First-principles data

With PBEsol+DMFT, we obtain for Co2Ag3Cu3 (Amm2) ([010], [001] shear strain component = +4.5%) a largest lasting moment of a d shell in the paramagnet of 1.311 μB, a largest instantaneous moment of a d shell of 1.714 μB and a mass enhancement of the quasiparticles of 3.651.
Calculations on Cu6ZnO8 (Fm-3m) (-0.5% uniaxial strain parallel to [111]) with PBEsol+DMFT yield a largest lasting moment of a d shell in the paramagnet of 0.387 μB, a largest instantaneous moment of a d shell of 0.882 μB and a mass enhancement of the quasiparticles of 2.894.
With PBEsol+DMFT, we obtain for Li4CoN2 (Immm) a largest lasting moment of a d shell in the paramagnet of 2.756 μB and a largest instantaneous moment of a d shell of 2.854 μB.
Calculations on Ca2Ni4AgSb3 (P-4m2) (same cell size and shape as Ca2Pd4AgSb3) with PBEsol+DMFT yield a largest lasting moment of a d shell in the paramagnet of 0.186 μB, a largest instantaneous moment of a d shell of 0.985 μB and a mass enhancement of the quasiparticles of 1.595.
With PBEsol+DMFT, we obtain for MnCo7 (P4/mmm) a largest lasting moment of a d shell in the paramagnet of 2.463 μB and a largest instantaneous moment of a d shell of 2.979 μB.
Calculations on MnBi2AlO6 (R3) with PBEsol+DMFT yield a largest lasting moment of a d shell in the paramagnet of 3.860 μB and a largest instantaneous moment of a d shell of 3.936 μB.
Calculations on RhCo3Ag3Cu (P-4m2) with PBEsol+DMFT yield a largest lasting moment of a d shell in the paramagnet of 1.700 μB and a largest instantaneous moment of a d shell of 1.891 μB.
With PBEsol+DMFT, we obtain for Pb2RuTaO6 (P4/mmm) a largest lasting moment of a d shell in the paramagnet of 0.539 μB, a largest instantaneous moment of a d shell of 1.347 μB and a mass enhancement of the quasiparticles of 1.798.
Calculations on MgTi3Co4 (R-3m) with PBEsol+DMFT yield a largest lasting moment of a d shell in the paramagnet of 0.430 μB, a largest instantaneous moment of a d shell of 1.628 μB and a mass enhancement of the quasiparticles of 1.643.
With PBEsol+DMFT, we obtain for NiAs-type TiTe (P = 4.5 GPa) a largest lasting moment of a d shell in the paramagnet of 0.270 μB, a largest instantaneous moment of a d shell of 1.740 μB and a mass enhancement of the quasiparticles of 1.351.
Calculations on MnIr7 (I4/mmm) with PBEsol+DMFT yield a largest lasting moment of a d shell in the paramagnet of 2.237 μB and a largest instantaneous moment of a d shell of 2.840 μB.
Calculations on FeIr4 (C2/m) with PBEsol+DMFT yield a largest lasting moment of a d shell in the paramagnet of 1.280 μB, a largest instantaneous moment of a d shell of 2.189 μB and a mass enhancement of the quasiparticles of 1.756.
With PBEsol+DMFT, we obtain for VZnBi (I4/mmm) a largest lasting moment of a d shell in the paramagnet of 0.669 μB, a largest instantaneous moment of a d shell of 2.054 μB and a mass enhancement of the quasiparticles of 1.589.
With PBEsol+DMFT, we obtain for CoP2O6 (P-31m) (remark: not the ground state) a largest lasting moment of a d shell in the paramagnet of 2.892 μB and a largest instantaneous moment of a d shell of 2.911 μB.
With PBEsol+DMFT, we obtain for Cr7Te8 (C2/m) a largest lasting moment of a d shell in the paramagnet of 3.743 μB and a largest instantaneous moment of a d shell of 3.917 μB.
With PBEsol+DMFT, we obtain for Cr2N (P42/mnm) a largest lasting moment of a d shell in the paramagnet of 0.605 μB, a largest instantaneous moment of a d shell of 2.092 μB and a mass enhancement of the quasiparticles of 1.690.
Calculations on Co2BiO6 (P-31m) with PBEsol+DMFT yield a largest lasting moment of a d shell in the paramagnet of 0.488 μB, a largest instantaneous moment of a d shell of 1.458 μB and a mass enhancement of the quasiparticles of 1.646.
With PBEsol+DMFT, we obtain for CuSiF6 (P-1) a largest lasting moment of a d shell in the paramagnet of 0.970 μB and a largest instantaneous moment of a d shell of 0.985 μB.
Calculations on FeCo3Ni4 (Immm) (+0.8% biaxial strain in the (100) plane) with PBEsol+DMFT yield a largest lasting moment of a d shell in the paramagnet of 2.276 μB and a largest instantaneous moment of a d shell of 2.619 μB.
With PBEsol+DMFT, we obtain for Sc2Cu2S5 (P42/m) a largest lasting moment of a d shell in the paramagnet of 0.032 μB, a largest instantaneous moment of a d shell of 0.471 μB and a mass enhancement of the quasiparticles of 1.015.
Calculations on Mn7In2O6 (C2/m) with PBEsol+DMFT yield a largest lasting moment of a d shell in the paramagnet of 4.739 μB and a largest instantaneous moment of a d shell of 4.766 μB.
With PBEsol+DMFT, we obtain for C12H14MnN4O14 (P-1) (P = 1 GPa) a largest lasting moment of a d shell in the paramagnet of 4.731 μB and a largest instantaneous moment of a d shell of 4.759 μB.
Calculations on Fe4MnPd2Ni (P4/mmm) with PBEsol+DMFT yield a largest lasting moment of a d shell in the paramagnet of 3.475 μB and a largest instantaneous moment of a d shell of 3.653 μB.
Calculations on Gd6CoTe2 (P-62m) (-1% uniaxial strain parallel to [0001]) with PBEsol+DMFT yield a largest lasting moment of a d shell in the paramagnet of 0.152 μB, a largest instantaneous moment of a d shell of 1.456 μB and a mass enhancement of the quasiparticles of 1.056.
Calculations on BaScCoO6 (P312) with PBEsol+DMFT yield a largest lasting moment of a d shell in the paramagnet of 1.954 μB and a largest instantaneous moment of a d shell of 2.450 μB.
With PBEsol+DMFT, we obtain for beta-Zn2V2O7 ((001) biaxial strain, ε = -4.5%) a largest lasting moment of a d shell in the paramagnet of 0.000 μB and a largest instantaneous moment of a d shell of 1.466 μB.
Calculations on Al4MnPd5 (P4/mmm) with PBEsol+DMFT (remark: not the ground state) yield a largest lasting moment of a d shell in the paramagnet of 3.892 μB and a largest instantaneous moment of a d shell of 3.966 μB.
Calculations on MnRh3O8 (R-3m) with PBEsol+DMFT yield a largest lasting moment of a d shell in the paramagnet of 2.966 μB and a largest instantaneous moment of a d shell of 3.181 μB.
Calculations on CrFe5Si2 (I4/mmm) (same cell size and shape as CrFe5Al2) with PBEsol+DMFT yield a largest lasting moment of a d shell in the paramagnet of 2.047 μB and a largest instantaneous moment of a d shell of 2.480 μB.
Calculations on Mn7Pb (Fm-3m) (same cell size and shape as Mn7Ge) with PBEsol+DMFT yield a largest lasting moment of a d shell in the paramagnet of 3.571 μB and a largest instantaneous moment of a d shell of 3.719 μB.
Calculations on W5Co (Cmmm) (-2.25% uniaxial strain parallel to [100]) with PBEsol+DMFT yield a largest lasting moment of a d shell in the paramagnet of 1.009 μB, a largest instantaneous moment of a d shell of 1.662 μB and a mass enhancement of the quasiparticles of 2.045.
With PBEsol+DMFT, we obtain for Ni5Si (P-62m) a largest lasting moment of a d shell in the paramagnet of 0.156 μB, a largest instantaneous moment of a d shell of 1.015 μB and a mass enhancement of the quasiparticles of 1.669.